Calculated properties

[GGA-PBEsol] tetragonal Hf0.5Zr0.5O2 (P42/nmc) with cation sites 6.25% occupied by Sc and O sites 1.56% vacant for compensation and 1.56% vacant uncompensated, relaxed lattice parameters and positions (zero stress), one Hf15Zr15Sc2O62 SQS, no configurational averaging (remark: the same calculation in r2SCAN+rVV10 missed its lab check): relative energy with respect to the ferroelectric Pca2_1 phase = 24.6 meV per formula unit
[HSE06 on r2SCAN+rVV10 geometries] monoclinic (P21/c) HfO2 with Zr on 50% of the cation sites, with the dopants filling adjacent cation planes in turn, normal to the polar phase's c axis, stress-free, Hf16Zr16O64 cell (remark: not checked against measurements): relative energy with respect to the ferroelectric Pca2_1 phase = -65.5 meV per formula unit
[GGA-PBEsol] Yb-doped antipolar orthorhombic Pbca ZrO2 with 12.5% Yb on the cation sites and 3.12% charge-compensating O vacancies on the O sites, relaxed lattice parameters and positions (zero stress), one Zr28Yb4O62 SQS, no configurational averaging (remark: not checked against measurements): relative energy with respect to the ferroelectric Pca2_1 phase = -9.9 meV per formula unit
[r2SCAN meta-GGA] P21/c ZrO2 with 9.38% of the cations replaced by Pb, charge-balanced by O vacancies at 4.69% site concentration, relaxed lattice parameters and positions (zero stress), one Zr29Pb3O61 SQS, no configurational averaging (remark: not checked against measurements): relative energy with respect to the ferroelectric Pca2_1 phase = -9.3 meV per formula unit
[HSE06 on r2SCAN+rVV10 geometries] antipolar orthorhombic (Pbca) Hf0.5Zr0.5O2 with C on 6.25% of the cation sites, stress-free, one quasi-random Hf15Zr15C2O64 cell (remark: not checked against measurements): relative energy with respect to the ferroelectric Pca2_1 phase = -3.7 meV per formula unit
[GGA-PBEsol] antipolar orthorhombic (Pbca) Hf0.5Zr0.5O2 with La on 6.25% of the cation sites, Sc on 6.25% of the cation sites and compensating vacancies on 3.12% of the O sites, stress-free, one quasi-random Hf14Zr14La2Sc2O62 cell (remark: not checked against measurements; the polar phase is strongly distorted): relative energy with respect to the ferroelectric Pca2_1 phase = -0.9 meV per formula unit
[HSE06 on r2SCAN+rVV10 geometries] P21/c-phase ZrO2 with 6.25% of cation sites Al, 6.25% of cation sites Gd and 3.12% of O sites vacant to compensate charge, relaxed lattice parameters and positions (zero stress), one Zr28Al2Gd2O62 SQS, no configurational averaging (remark: not checked against measurements; a more distorted form of the stress-free polar phase is lower): relative energy with respect to the ferroelectric Pca2_1 phase = -56.2 meV per formula unit
[r2SCAN meta-GGA] P21/c HfO2 co-doped with 6.25% Al on the cation sublattice and 3.12% F on the anion sublattice, relaxed lattice parameters and positions (zero stress), one Hf30Al2O62F2 SQS, no configurational averaging (remark: not checked against measurements): relative energy with respect to the ferroelectric Pca2_1 phase = -61.0 meV per formula unit